Calculations on orthorhombic uranium vanadium oxide (UVO5) (Pbcm, #57) with r²SCAN+U yield an average QTAIM charge of U of 2.93 e, an average QTAIM charge of V of 2.35 e and an average QTAIM charge of O of -1.06 e.

With DFT (r2SCAN), we obtain for monoclinic La-Rh-Cu-Au compound La2RhCuAu (P21/m, #11) an imaginary part of the interband dielectric function at 0.5 eV of 72, an imaginary part of the interband dielectric function at 0.75 eV of 51, an imaginary part of the interband dielectric function at 1 eV of 35, an imaginary part of the interband dielectric function at 1.25 eV of 24, an imaginary part of the interband dielectric function at 1.5 eV of 20 and an imaginary part of the interband dielectric function at 2 eV of 20.

Calculations on V6CrAl (Amm2) with DFT (r2SCAN) yield a ρ of 6.04 g/cc.

With DFT (r2SCAN), we obtain for orthorhombic Mg-Zr-Al compound Mg14ZrAl (Amm2, #38) a bare plasma frequency ω_pl of 3.96 eV, a root-mean-square Fermi velocity of 5.23 ×10⁵ m/s, an interconnect figure of merit ρλ of 18.1 ×10⁻¹⁶ Ω m², a minimum plasma energy ħω_p of 3.38 eV, a maximum plasma frequency of 4.24 eV and a product of bulk resistivity and mean free path (ρ_0λ) along the optimal axis of 16.7 ×10⁻¹⁶ Ω m².

With DFT (r2SCAN), we obtain for BaAg2Zn3 (P6/mmm) an imaginary part of the interband dielectric function at 0.5 eV of 67, an imaginary part of the interband dielectric function at 0.75 eV of 41, an imaginary part of the interband dielectric function at 1 eV of 33, an imaginary part of the interband dielectric function at 1.25 eV of 28, an imaginary part of the interband dielectric function at 1.5 eV of 22 and an imaginary part of the interband dielectric function at 2 eV of 14.

Calculations on HgBeTe2 (I-42d) with r²SCAN+SOC yield a valence-band split-off energy of 0.84 eV, a VB spin splitting of 7 meV, a linear spin-splitting coefficient for holes of 0.33 eV Å, a conduction band spin-splitting energy of 0.00 meV and a CB spin-splitting coefficient α of 0.11 eV Å.

Calculations on orthorhombic Ba-Pd-Ag compound BaPd2Ag10 (Fmmm, #69) with DFT (r2SCAN) yield a Ba 5d PDOS at E_F (states/eV/Ba atom) of 0.56, a Pd 4d PDOS at E_F (states/eV/Pd atom) of 0.29 and an Ag 4d PDOS at E_F (states/eV/Ag atom) of 0.044.

With DFT (r2SCAN), we obtain for triclinic Mg-Ag-Al compound MgAgAl3 (P-1, #2) a reflectivity at 450 nm of 81 %, a reflectivity at 550 nm of 80 %, a reflectivity at 633 nm of 80 % and a reflectivity at 650 nm of 80 %.

Calculations on MnSeS (R3m) with r²SCAN+rVV10 shifted to the HSE06 gap yield a theoretical onset–gap separation (E_onset − E_gap) of 0.49 eV, an optical absorption edge at 10 μm⁻¹ (direct transitions only) of 1.11 eV, an α_dir(589 nm) of 36 per μm and an ideal solar cell efficiency for a 0.5 μm thick absorber with direct absorption only of 7.1 %.

Calculations on tetragonal Ti-Nb-Ni compound Ti2NbNi (P4/mmm, #123) with DFT (r2SCAN) yield a wavelength of the dip in reflectivity of 470 nm and a R at the reflectance dip of 52 %.

With DFT (r2SCAN), we obtain for Zr4InN2 (Cmcm) a theoretical band gap of 0.00 eV.

Calculations on Rb3Nb3O6(BO3)2 (P31m) with r²SCAN shifted to the HSE06 gap yield a long-wavelength refractive index of 1.98, an electronic part of the relative permittivity (ε_el) of 3.92, an optical constant n at 589 nm of 2.04, a static electronic birefringence of 0.016, a double refraction for 589 nm light of 0.024 and an Abbe number of 25.

With r²SCAN+rVV10, we obtain for monoclinic strontium palladium antimonide (Sr2Pd2Sb) (C2/c, #15) a d_NN(Pd–Sb) of 2.75 Å and a d_NN(Sr–Pd) of 3.12 Å.

With r²SCAN+rVV10, we obtain for tetragonal silver niobium vanadium sulfide (Ag15Nb2V3S20) (P-42m, #111) an Ag 4d PDOS per atom integrated over occupied states of 9.7, a barycentre of the filled part of the Ag 4d band referenced to the valence band edge E_v of -4.04 eV, a Nb 4d PDOS per atom integrated over occupied states of 4.1, a V 3d PDOS per atom integrated over occupied states of 3.8, a barycentre of the filled part of the V 3d band referenced to the valence band edge E_v of -3.15 eV and a S 3p PDOS per atom integrated over occupied states of 4.7.

With DFT (r2SCAN), we obtain for trigonal La3Ga3Al2SnO14 (P321, #150) a Sn 5p PDOS per atom integrated over occupied states of 0.9, a barycentre of the filled part of the Sn 5p band referenced to the valence band edge E_v of -3.17 eV, an O 2p PDOS per atom integrated over occupied states of 5.0 and a barycentre of the filled part of the O 2p band referenced to the valence band edge E_v of -1.70 eV.

Calculations on trigonal cesium lanthanum cerium selenide (Cs2LaCeSe4) (P-3m1, #164) with r²SCAN+rVV10 shifted to the HSE06 gap yield a RI at 589 nm (polarization ⊥ c) of 2.16 and a n_c(589 nm) of 2.08.